Q: What does RPBE ΔSCF on r2SCAN+rVV10 geometries give for a Cl atom (bonded to Si, and to Ti of the surface; Cl-Si 2.17 Å, Cl-surface Ti 2.64 Å) of intact adsorbed Si2Cl6 on clean C54-TiSi₂(001) (surface coverage 0.64 nm⁻²) (remark: not checked against measurements; the thin slab distorts; the surface is metastable, as it has a lower form; partly dissociated, with a bond stretched by over 18%; at best metastable, as a reacted form is lower; a bond of the surface opens)?
A: The core-level Cl 2p3/2 binding-energy shift (relative to Cl bonded to Si in gaseous Si2Cl6, after adding the adsorbate-free surface's work function) is -2.81 eV.

Task: estimate the PBEsol ΔSCF on r2SCAN+rVV10 geometries result for a Cl atom (bonded to Hf of the surface; accepting an H bond from O) of reacted Si2Cl6 (split into Cl5Si2 (on Hf and O) and Cl (on Hf)) on monoclinic HfO₂(1̄11) hydroxylated to 2.3 bridged and 2.3 terminal OH groups/nm² (surface coverage 0.76 nm⁻²) (remark: not checked against measurements; other products may be lower).
Answer: core-level Cl 2p3/2 binding-energy shift (relative to Cl bonded to Si in gaseous Si2Cl6) -3.61 eV